DFT results

When adsorbed PH3 on a bare monoclinic WO3 (001) surface (coverage 0.92 per nm², intact) is calculated with rev-vdW-DF2//r2SCAN+rVV10 (remark: not checked against measurements), the adsorption energy (negative if bound) is -0.78 eV.

When a Zn atom (bonded to 4 O; 3.24 Å from the defect) at an O vacancy with one H 2.1 Å away (charge -1; as H on metal; the missing O was bonded to 2 Ga and 1 Zn; the metals nearest to the vacant site are Ga at 1.4 Å, Ga at 1.4 Å, Zn at 2.1 Å, In at 3.1 Å and Zn at 3.1 Å) in amorphous In-Ga-Zn-O (In:Ga:Zn = 1:1:2) is calculated with LAK on r2SCAN geometries (remark: such values missed their lab check; a learned potential made the glass; metals trap two of the electrons, and in HSE06 such forms are almost never as stable as charge +1), the quadrupole coupling C_Q of ⁶⁷Zn is -16.8 MHz.

When Fe diffusing by the vacancy mechanism in Ni2Al3 (space group P-3m1) (on Ni's site, paired with a vacancy of Ni) is calculated with optB86b-vdW on r2SCAN geometries (remark: not checked against measurements), the solute-vacancy binding energy (positive if they attract) is 0.11 eV.

When adjacent substitutional niobium (on the molybdenum site) and carbon (on the sulfur site) in free-standing monolayer 2H-MoS2 is calculated with r2SCAN+rVV10 (remark: not checked against measurements), the binding energy (positive if they attract) (between neutral defects) is 0.01 eV.

When the Mo3Si(110) surface reaction CH3C(CH2)(CH3)N* → CH3C(CH2)CH3* + N* (Si-terminated slab, 14.8 at./nm² of preadsorbed Si) (1.35 nm² cell) is calculated with RPBE//rev-vdW-DF2 (remark: the surface itself rearranges; an adsorbed state may be short-lived; the layer has a lower arrangement that the search missed; the layer rearranges into a lower form than its reference; the barrier may be too low, as DFT didn't follow the whole path), the activation barrier from the adsorbed reactant is 0.57 eV.

We ran LAK on r2SCAN geometries on a Zn atom (bonded to 4 O and 1 H; to 4 O without the defect; 1.80 Å from the defect) at interstitial H (charge -1; as H on metal; nearest metals Zn at 1.6 Å, Zn at 1.8 Å, Zn at 3.0 Å, Zn at 3.0 Å and Zn at 3.2 Å) in amorphous gallium-zinc oxide (1:5 Ga:Zn) (remark: such values missed their lab check; a learned potential made the glass; usually not the lowest form at this charge) and found that its quadrupole coupling C_Q of ⁶⁷Zn is 13.2 MHz.

When a surface Ti atom (bonded to 5 N and H; 0.1 Å below the adsorbate-free surface's top heavy atom) beside the adsorbed product of the step Si2H6 → SiH3* + SiH3* on clean (100) surface of TiN (coverage 0.86 per nm²) is calculated with r2SCAN+rVV10 (remark: the product may have lower forms), the shortest bond length Ti-N is 2.01 Å, the longest bond length Ti-N is 2.26 Å and the bond length Ti-H is 2.12 Å.

We ran PBEsol on the band of the antisymmetric Si-C stretch of CH3 bonded to Si (mixed with the rock of CH3 bonded to Si; skeletal bend at Si bonded to two C, N and O; one mode per cell) at the reacting site before the step O-H* + O-SiMe2(NMe2)* → (O)2SiMe2* + HNMe2 (earlier: SiMe2(NMe2)2 binds at O-H and loses NMe2 as HNMe2) on amorphous InGaZnO4 with 6.9 OH per nm² (1.2 nm² cell) (remark: not checked against measurements; one small patch, and a learned potential made the glass; rough, from few k-points) and found that its infrared intensity (per cell, summed over both in-plane directions) is 43 km/mol.

We ran r2SCAN on Ge on Al's site next to Ti on Al's site in wurtzite AlN (space group P63mc) (in its lowest form at each charge) (remark: not checked against measurements) and found that its lowest principal value of the elastic dipole (positive if it expands the crystal) (charge -1, Fermi level at the valence band top) is 6.6 eV, its middle principal value of the elastic dipole (positive if it expands the crystal) (charge -1, Fermi level at the valence band top) is 17.2 eV and its highest principal value of the elastic dipole (positive if it expands the crystal) (charge -1, Fermi level at the valence band top) is 21.1 eV.

When Re diffusion along the Σ3(112)[1-10] symmetric tilt GB in bcc Mo is calculated with r2SCAN (remark: this method missed its lab check), the segregation energy from its most stable site in bulk Mo (negative if bound) is -0.15 eV.

When a pair made of a substitutional In impurity at the Ga site and an O self-interstitial in monoclinic Ga2O3 (in its lowest form at each charge) is calculated with DD-r2SCAN (remark: the pair may not be bound; the supercell may bias an open shell's anisotropy; not checked against measurements), the slope of the formation energy with tensile biaxial strain in the (001) plane (charge +1, Fermi level at the valence band top) is -259 meV/% and the slope of the formation energy with tensile strain under uniaxial stress along [100] (charge +1, Fermi level at the valence band top) is -43 meV/%.

When the etch step *GaCl2 + *N + HF(g) + HF(g) → *GaCl2-F + *N-H + HF(g), where F is shared with Ga and Ga (HF splitting its H-F bond over GaCl2 and N, with a second HF as the proton's relay) on GaN(0001) with three Cl for every four top Ga atoms (1.05 nm² cell) is calculated with HSE06-D3(BJ)//r2SCAN+rVV10 (remark: not checked against measurements; a better way to the gas may need less; other bonds change too; the polar slab has an unscreened field; the product isn't quite the equation's), the desorption energy of the gaseous product is 0.02 eV.

We ran HSE06 ΔSCF on r2SCAN+rVV10 geometries on a C atom (in a molecule with no bond to the surface; bonded to 2 H and 2 C; 1.5 Å above the adsorbate-free surface's top heavy atom) of intact adsorbed Ru(EtCp)2 on amorphous Si3N4 (NH2: 4.3 nm⁻², NH: 4.3 nm⁻²) (coverage 0.86 per nm²) (remark: not checked against measurements; one small patch, and a learned potential made the glass; the surface is metastable, as it has a lower form) and found that its core-level C 1s binding-energy shift (relative to C bonded to 2 H and 2 C in gaseous Ru(EtCp)2) is -1.45 eV.

We ran ωB97M-V//ωB97X-D3(BJ) on the product complex of the gas-phase abstraction RuH2(PF3)4 + OH → RuH(PF3)4 + H2O (doublet) (remark: not checked against measurements) and found that its enthalpy at 298 K relative to the separated reactants is -184.3 kJ/mol.

We ran RPBE on r2SCAN geometries on the magnesium recoil atom in MgO (space group Fm-3m) (bonded to 6 O, 184-atom cell at 0 K, kicked along [-1 -0.88 -0.23], 42° from pointing at a bonded neighbour, on a line that passes 0.6 Å from the Mg atom 2.9 Å ahead, one trajectory after a recoil of 74 eV) (remark: not checked against measurements; may depend on the cell's size, as an interstitial ended nearer an image of its vacancy) and found that its energy stored in the relaxed damage is 10.30 eV.

We ran r2SCAN on a substitutional Os impurity at the Ti site in rutile TiO2 (net spin 2 μB at charge 0 and 1 μB at charge -1) (remark: depends on the cell's size; the host also self-traps holes; from an extrapolated curve; such barriers missed their lab check, and real ones can be far lower) and found that its Marcus capture barrier (hole capture at charge -1) is 1.30 eV.

When Pd dissolved in NiSi2 (space group Fm-3m) (rich limits set by the pure elements or spontaneous vacancies, ignoring other compounds) is calculated with RPBE on r2SCAN geometries (remark: the same calculation in r2SCAN missed its lab check; may not be converged with the cell's size; this route is in doubt), the equilibrium activation energy of diffusion by Si vacancies, from its most stable site (Ni-rich) is 1.73 eV and the equilibrium activation energy of diffusion by Si vacancies, from its most stable site (Si-rich) is 2.20 eV.

When a Cl atom (bonded to Hf; Cl-Hf 2.34 Å; one of 2 alike) of intact adsorbed HfCl4 on a-SiO2 terminated by OSi(CH3)3 (2.1 nm⁻²) and OH (2.1 nm⁻²) (coverage 0.69 per nm²) is calculated with r2SCAN ΔSCF on r2SCAN+rVV10 geometries (remark: not checked against measurements; one small patch, and a learned potential made the glass; the surface is metastable, as it has a lower form), the core-level Cl 2p3/2 binding-energy shift (relative to Cl bonded to Hf in gaseous HfCl4) is -2.49 eV, the initial-state part of the Cl 2p3/2 shift (relative to Cl bonded to Hf in gaseous HfCl4) is -1.66 eV and the final-state (screening) part of the Cl 2p3/2 shift (relative to Cl bonded to Hf in gaseous HfCl4) is -0.83 eV.

We ran TASK on the (V_O + N) complex near the SiO2/Si0.75Ge0.25(001) interface with Si0.75Ge0.25 coherently strained to Si (0.3 Å into the Si0.75Ge0.25 from interface 1) (remark: one site in one model; one charge is only metastable; the defect moves or rebonds away from this site; the same calculation in HSE06 missed its lab check) and found that its transition level above valence band of Si0.75Ge0.25 (+1/0) is -0.10 eV and its transition level above valence band of Si0.75Ge0.25 (+1/-1) is -0.18 eV.

We ran PBE0-D3(BJ)//ωB97X-D3(BJ) on the protonolysis reaction HfH3I(g) + H2(g) → HfH4(g) + HI(g) (remark: the same calculation in ωB97M-V missed its lab check on transition metals' reaction enthalpies) and found that its reaction enthalpy at 298 K is 191.5 kJ/mol.

We ran RPBE//r2SCAN+rVV10 on the reaction Cu* + I* + 2 pyridine(g) → Cu vacancy + CuI(py)2(g) (py = pyridine) at a top Cu atom (originally bonded to 3 I) on CuI(110) (1.52 nm² cell) (remark: not checked against measurements; includes a rearrangement of the surface; the vacancy's form may be peculiar to r2SCAN+rVV10) and found that its overall reaction energy per atom removed is 0.08 eV.

When an O atom (bonded to 1 In and 3 Zn; 2.80 Å from the defect) at an O vacancy holding two H (charge 0; as two H on metals; the missing O was bonded to 1 Ga and 3 Zn; nearest metals Zn at 1.7 Å, Zn at 2.0 Å, Ga at 2.3 Å, Zn at 2.9 Å and Ga at 3.2 Å) in amorphous In-Ga-Zn oxide (In:Ga:Zn = 1:3:2) is calculated with HSE06 on r2SCAN geometries (remark: such values missed their lab check; a learned potential made the glass), the quadrupole coupling C_Q of ¹⁷O is -3.25 MHz.

We ran spin-polarized r2SCAN+rVV10 on geometries relaxed without spin on a short-circuited Pt(111)/wurtzite Al0.67Sc0.33N(0001)/Pt(111) capacitor (8 cation planes thick, ordered alloy with zigzag chains of the rarer cation, at +1% biaxial strain, fcc Pt strained to fit the film, abrupt single-domain model) (remark: the same calculation in r2SCAN+rVV10 missed its lab check; includes any change in the interface's bonding) and found that its change in the electron barrier on polarization switching (pointing away from the electrode minus toward it) is -0.20 eV.

We ran PBEsol ΔSCF on HSE06 geometries on a Zn atom (bonded to 3 O at 1.97 to 2.07 Å and 1 N at 2.00 Å; bonded to the added N; 3.1 Å into the amorphous InGaZn4O7 from the interface) at an O vacancy with added N (charge +4; spin moment 1 μB; 1.7 Å into the amorphous InGaZn4O7 from the interface) in a stack of amorphous Al2O3 on amorphous InGaZn4O7 (remark: atoms' shifts narrowly missed their lab check; one small model of the interface; includes a wider rearrangement of the stack; atoms move off their sites) and found that its initial-state part of the Zn 2p shift (relative to the same atom without the defect) is 0.94 eV and its final-state (screening) part of the Zn 2p shift (relative to the same atom without the defect) is -0.22 eV.